* Hf(NMe2)4 adsorbed on Si0.5Ge0.5(100)-(2×1), with one Cl on each dimer atom, coverage 0.82 per nm², intact: r2SCAN+rVV10 (remark: one random arrangement of the alloy; at best metastable, as a reacted form is lower in r2SCAN+rVV10) deformation energy of the surface 1.88 eV, deformation energy of the adsorbate 1.60 eV, interaction energy of the deformed adsorbate and surface -4.16 eV, nonlocal dispersion term of the adsorption energy -0.96 eV
* amorphous InGaZnO4 with a low mass density of 5.53 g cm⁻³, O atom (of a hydroxyl; neighbours Ga at 1.94 Å (which has 4 O), Zn at 1.98 Å (4 O); H at 1.000 Å; 1.0 Å from the defect) at interstitial H (charge -1; as a hydroxyl; nearest metals Ga at 2.3 Å, Zn at 2.4 Å, Zn at 2.7 Å, Ga at 2.8 Å and In at 2.9 Å): r2SCAN ΔSCF (remark: a learned potential made the glass; metals trap two of the electrons, and in HSE06 such forms are almost never as stable as charge +1; without the cell's charged background, about 0.2 eV higher per unit of positive charge) core-level O 1s binding-energy shift (relative to its element's mean in the defect-free film) 1.11 eV
* clean W(110), tetrakis(dimethylamido)hafnium adsorbed on a full inhibitor layer of thiophene (bound by thiophene → C4H4S*; 2.7 per nm²), less one molecule per cell,, 1.48 nm² cell: r2SCAN+rVV10 shortest distance from the molecule's H to the surface's W 2.25 Å, height of the precursor's Hf above the undisturbed layer's top heavy atom 3.3 Å, net Bader charge of the adsorbed molecule 0.03 e
* cleavage of the Si–N bond of the silicon nitride cluster model Si(NH2)F2-NHSiH3 by HF in aqueous solution, 3 further explicit waters, etchant at 1 mol/L, associative path: ωB97M-V/SMD//B3LYP-D4 (remark: this method missed its lab check; the change with temperature is unreliable; ωB97M-V's Si-N barriers are far below those from measured etch rates) Gibbs energy barrier at 80 °C (largest rise from the reactants or any minimum reached first) 49.3 kJ/mol, log10 of the Eyring rate per bond in s⁻¹ (80 °C, 1 mol/L of etchant) 5.6
* amorphous mixed oxide of indium, gallium and zinc in the atomic proportions 3:1:2, In atom (bonded to 5 O; 3.62 Å from the defect) at an O vacancy (charge +2; the missing O was bonded to 4 In; nearest metals In at 2.0 Å, In at 2.3 Å, In at 2.4 Å, In at 2.4 Å and Ga at 3.3 Å): r²SCAN (remark: such values missed their lab check, which had only other elements; a learned potential made the glass; includes a lasting rearrangement of the glass) quadrupole coupling C_Q of ¹¹⁵In -84 MHz, field-gradient asymmetry η 0.83
* unsupported 6-cation-layer HfO2 (100) slab cleaved from the cubic Fm-3m phase, bare, held to its symmetry: one-shot HSE06 on r2SCAN+rVV10 orbitals and geometries (remark: not checked against measurements) energy of the crystal that it was cut from relative to the bulk monoclinic (P21/c) phase 238.1 meV per cation
* an O vacancy in a stack of amorphous HfO2 between W(110) electrodes, 7.4 Å from the electrode's outer plane at interface 1, in the amorphous HfO2, at a site bonded to 3 Hf, 8.8×10¹³ per cm²: LAK (remark: one site in one model; only metastable here; includes a wider rearrangement of the stack; a lone defect's would differ; not checked against measurements) formation energy at the electrode's Fermi level (against O2 molecules) 5.91 eV, scavenging energy to move this site's O into the electrode (negative if favourable) (between the electrode's inner atoms) 6.57 eV, energy to move this site's O to the nearer interface (negative if favourable) 1.61 eV
* wurtzite-structure AlN containing 16.7 at.% calcium and 8.33 at.% vanadium relative to total cations, stress-free, one quasi-random Al36Ca8V4N48 cell: r2SCAN+rVV10 (remark: the same calculation in HSE06 missed its lab check) calculated band gap (counting any defect levels) 0.78 eV
* Ir(111), with a quarter layer of O in fcc hollows (2×2), intact adsorbed MoF6, coverage 0.98 per nm²: r2SCAN on r2SCAN+rVV10 geometries (remark: partly dissociated, with a bond stretched by over 18%; a bond of the surface opens) work function with the adsorbate 7.10 eV
* a-ZrSiO4, one He atom, at one cell's bottleneck, in a ring of 5 Zr, 4 Si and 9 O atoms, centred 2.05 Å from the nearest atom of the undisturbed glass, closest contact He to O 2.22 Å: rev-vdW-DF2 on r2SCAN+rVV10 geometries (remark: the same calculation in r2SCAN+rVV10 missed its lab check on average over such films; a learned potential made the glass) barrier to permeation (highest point of the easiest path through the glass, relative to the free gas) 0.54 eV, barrier to diffusion (highest point of the easiest path through the glass, relative to the lowest site) 0.49 eV
* clean Ru(0001), band of the N-H stretch of NH bonded to C and Ru (one mode per cell) at the reacting site after the step aniline → NHPh* + H* (aniline dissociates at a bond to H), 1.0 nm² cell: PBEsol (remark: such values missed their lab check in r2SCAN+rVV10; the product may have lower forms) harmonic wavenumber 3316 cm-1
* gaseous ZrCl(NMe2), name: chloro(dimethylamido)zirconium: ωB97X-D3(BJ) (remark: a ground state's spin is unsure) zero-point energy 2.256 eV
* a 6-atom Ir cluster on bare WC(0001), ending in W, lowest form found, unreacted with the surface: PBEsol (remark: the same calculation in r2SCAN+rVV10 missed its lab check; a larger cell may hold a lower, longer shape) binding energy per atom against isolated adatoms (positive if bound) 0.36 eV, energy to detach one atom as an isolated adatom 0.77 eV, energy per atom relative to the bulk metal -0.09 eV, binding energy per atom against free atoms (positive if bound) 8.47 eV, energy to split into adsorbed clusters of 4 and 2 atoms 1.10 eV, energy to split into adsorbed clusters of 3 and 3 atoms 0.88 eV
* quartz (SiO2) (P3_221), interstitial C atom (C_{i}), charge 0, C1 symmetry: HSE06 at r2SCAN's lattice bond length C-O (at the defect) 1.222 Å
* acid dissociation CH3N4⁺ ⇌ CH2N4 + H⁺ in water, ligand, in any protonation state: tetrazolate: DLPNO-CCSD(T)/CBS//B3LYP-D4 plus ωB97M-V/SMD solvation with no outer waters and a literature proton hydration energy (remark: the same calculation in ωB97M-V/SMD missed its lab check; the method's mean absolute error on like measurements is 3.2 log units) pKa at 25 °C -6.8
* β-Si3N4(0001) with 6.0 NH2 and 6.0 NH per nm², reaction N-H* + SiH2(NHtBu)2 → N-SiH(NHtBu)2* + H2 (first ligand exchange), 1.50 nm² cell: r2SCAN+rVV10 highest occupied level of the slab (after the step, with any gaseous product gone, relative to vacuum) -4.45 eV, lowest unoccupied level of the slab (after the step, with any gaseous product gone, relative to vacuum) -0.71 eV, change in the cell's outward dipole (after the step, with any gaseous product gone, from the surface before the step) -0.17 e Å
* first intermediate of Si-N bond cleavage by H3PO4 in the silicon nitride cluster model Si(NH2)2(OH)-N(SiH3)2 in water, 3 further explicit waters, etchant at 1 mol/L, associative path; at this point: adduct: B3LYP-D4/C-PCM Si-N distance (bond to the leaving group) 1.750 Å
* the gas-phase dissociative ionization e⁻ + SiCl3(OH) → SiCl3⁺ + OH + 2 e⁻: PBE0-D3(BJ)//ωB97X-D3(BJ) (remark: not checked against measurements) thermochemical threshold energy at 0 K 13.23 eV
* TiN(111) with a mixed O/OH termination (O:OH = 2:1) filling all sites of the next N layer, C atom (in C6H19N2Si, which has no bond to the surface; bonded to 3 H and N; C-N 1.49 Å; one of 3 alike) of reacted SiMe2(NMe2)2 (turned into C6H19N2Si (with H from the slab, with no bond to the surface)), coverage 1.08 per nm²: r2SCAN+rVV10 (remark: an idealized termination; other products may be lower) bond length C-H 1.09 Å, height above the adsorbate-free surface's top heavy atom 2.6 Å
* amorphous Al2O3 with 7.2 OH per nm², intact adsorbed HCHO, coverage 0.90 per nm²: r2SCAN on r2SCAN+rVV10 geometries (remark: one small patch, and a learned potential made the glass; the surface is metastable, as it has a lower form; at best metastable, as a reacted form is lower) shift of the vacuum level by the adsorbate (relative to the adsorbate-free surface) -0.55 eV
* SiCl3 on Mo(111): rev-vdW-DF2 (remark: some starts fell apart, so it may be short-lived) net Bader charge on the adsorbate -0.71 e, work function change on adsorption (one adsorbate per 1.2 nm²) 0.08 eV, highest harmonic wavenumber of the adsorbate 420 cm-1
* reaction TiCl* → Ti* + Cl* on Si-terminated C54-TiSi2(111): harmonic transition-state theory on RPBE//rev-vdW-DF2 log10 of the forward rate constant in s⁻¹ (200 °C) -2.5, log10 of the forward rate constant in s⁻¹ (300 °C) 0.0, log10 of the forward rate constant in s⁻¹ (400 °C) 1.9, log10 of the backward rate constant in s⁻¹ (300 °C, per site at unit coverages) 11.3
* fcc Cs: r2SCAN + Boltzmann transport with electron-phonon scattering phonon-limited resistivity at 295 K 6.50 μΩ cm, electron mean free path at 295 K, as ρλ over the phonon-limited resistivity 48.6 nm
* adsorbed layer of iodine atoms on the Si termination of hexagonal-phase MoSi2(10-11), 1.07 nm² cell: optB88-vdW//rev-vdW-DF2 (remark: not checked against measurements; the surface itself rearranges) mean formation energy per adsorbate (0.9 per nm², against I2(g)) -1.56 eV, mean formation energy per adsorbate (1.9 per nm², against I2(g)) -1.46 eV, mean formation energy per adsorbate (2.8 per nm², against I2(g)) -1.39 eV, mean formation energy per adsorbate (3.7 per nm², against I2(g)) -1.37 eV, mean formation energy per adsorbate (4.7 per nm², against I2(g)) -1.33 eV, mean formation energy per adsorbate (6.6 per nm², against I2(g)) -1.23 eV
* gas-phase dissociative electron attachment e⁻ + Si(O)Me2 → SiMe2 + O⁻: ωB97M-V//ωB97X-D3(BJ) (remark: not checked against measurements) thermochemical threshold energy at 0 K 5.06 eV
* technetium–iodine neutral-atom pair in isolation, lowest electronic state found, relative to the separate atoms: scalar-relativistic LDA (remark: not checked against measurements) interaction energy (1.4 Å apart) 47.65 eV, interaction energy (1.5 Å apart) 30.16 eV, interaction energy (1.6 Å apart) 18.63 eV, interaction energy (1.8 Å apart) 5.168 eV, interaction energy (2 Å apart) -0.718 eV, interaction energy (2.2 Å apart) -3.043 eV
* AlN (P6_3mc), Sb substituting for Al at the I1 intrinsic stacking fault on (0001), charge 0: HSE06 on r2SCAN geometries (remark: not checked against measurements; a lower structure may be missing) segregation energy (on the site nearest the fault plane, negative if bound) -0.307 eV
* solid Ru(C14H24OSi2)(CO)3 (C14H24OSi2 has SMILES C[Si](C)(C)C1=C2CCCC2=C([Si](C)(C)C)C1=O), molecular crystal, space group P212121, 4 formula units per primitive cell: rev-vdW-DF2 mean Ru-C bond length 2.152 Å, shortest intermolecular C-H contact 2.64 Å, shortest intermolecular O-C contact 3.07 Å, shortest intermolecular H-H contact 2.23 Å, shortest intermolecular Ru-O contact 4.22 Å
* wurtzite zinc oxide, potassium atom occupying a zinc lattice site, q = -1: r²SCAN Bader charge of O (mean over 3 atoms 2.4 Å from the defect's centre) -1.28 e, Bader charge of O (one atom 2.5 Å from the defect's centre) -1.29 e, Bader charge of Zn (one atom 3.2 Å from the defect's centre) 1.26 e, Bader charge of Zn (mean over 9 atoms 3.3 Å from the defect's centre) 1.26 e, Bader charge of O (one atom 3.3 Å from the defect's centre) -1.28 e, Bader charge of O (mean over 3 atoms 5.0 Å from the defect's centre) -1.28 e
* ferroelectric Pca2_1 Hf0.5Zr0.5O2(111) film sandwiched between Ru(0001) electrodes under short-circuit conditions, 6 cation planes thick, ordered alloy, hcp Ru strained to fit the film, abrupt single-domain model, polarization counted from cubic fluorite, with Al in place of all the outermost cations and 1/2 O removed for each outermost cation at its top interface, polarized toward the top interface: r2SCAN+rVV10 (remark: not checked against measurements) shift of the top interface's electron barrier from the stoichiometric interface's -0.21 eV
* Ni2Si (Pnma), substitutional Pt on the Ni site (PtNi), the 4c Ni site whose nearest neighbor is Si at 2.29 Å: RPBE + defect scattering theory (remark: not checked against measurements) residual resistivity in the dilute limit (averaged over directions) 3.08 μΩ cm per at.%
* gaseous SnBr2I, name: dibromoiodotin: CCSD(T)//ωB97X-D3(BJ) (remark: not checked against measurements) vertical ionization energy 8.67 eV, adiabatic ionization energy 8.00 eV, adiabatic electron affinity 4.01 eV